First-principles data

formula & space group & method & result \\
\hline
tetragonal In3AuSb4 & P4/mmm & r2SCAN & mass density 7.905 g/cm3; average nearest-neighbor distance 2.891 angstrom; unit-cell edge length a 4.245 angstrom; lattice parameter c 11.99 angstrom; average of the 6 shortest interatomic distances from the Au site 2.910 angstrom \\
CaAl2Te4 & P-42m & HSE06 & cell volume per atom 37 Å³/atom \\